ZrTa2 [P63/mmc], Hf substituting for Ta (6-fold site), 1 in 24 / r²SCAN / substitution energy 0.6 eV
MgPd2Sb [Fm-3m], Sn substituting for Sb, 1 in 8 / HSE06 / density of states within about 0.4 eV of the Fermi level 0.261 states/eV per atom
monoclinic GaIn<sub>6</sub>As<sub>2</sub>PSb<sub>4</sub> [Cm] / PBEsol / volume 30 Å³/atom
orthorhombic MgLa<sub>2</sub>Pt<sub>3</sub>Zn<sub>4</sub> intermetallic [C222], silver at the zinc position (AgZn) (site 1 of 3), 1-in-12 replacement / r²SCAN+SOC / density of states within about 0.4 eV of the Fermi level 0.484 states/eV per atom
tetragonal aluminum arsenide [P4<sub>2</sub>/mnm], germanium at the arsenic position (GeAs), 1-in-16 replacement / PBEsol / substitution energy 1.8 eV
AuTe2Cl (010) surface [Cm], 4.0 Å film / r²SCAN / surface energy 0.3 J/m2
Mg2InPN4 [Pmn21] / r²SCAN / lattice constant a 6.429 Å / lattice constant b 5.653 Å / lattice constant c 5.227 Å / density 4.378 g/cm³ / mean distance to the nearest neighbour 1.810 Å / mean distance from P to its 4 nearest neighbours 1.659 Å
triclinic RbSbS<sub>2</sub> [P-1], neutral antimony self-interstitial (Sb<sub>i</sub>), pure-element reservoirs, 32-atom supercell / r²SCAN+rVV10 (remark: doubtful: it includes the strain energy of another functional's geometry) / formation energy 2.0 eV